Formula; Symmetry; Case; Theory; Density of states within about 0.4 eV of the Fermi level [states/eV per atom]
TiPtS3Se; P3m1, trigonal; substitutional phosphorus impurity at the sulfur site (P_S) (site 3 of 3), 1 out of 12; rVV10; 0.233
Ca2Ni3AgSb4; P-4m2, tetragonal; substitutional platinum impurity at the silver site (Pt_Ag), 1 out of 4; HSE06 hybrid DFT; 0.361
Ca2LaGa6; P-31m, trigonal; neutral missing gallium atom (V_Ga), 54-atom supercell; EV93; 0.523
Ti4NiGaN2; P-6m2; -; TASK; 0.563
Ta13Cr3; Amm2, orthorhombic; neutral missing tantalum atom (V_Ta) (site 3 of 7), 32-atom supercell; r2SCAN meta-GGA; 1.101
LaRuSi2; P21/m, monoclinic; -; MS0; 0.393
Ba2Sr7; P-3m1, trigonal; neutral barium interstitial (Ba_i), 36-atom supercell; HISS; 1.210
CaPd2Au4; I4/mmm; Zn substituting for Au, 1 in 16; DFT (PBEsol); 0.353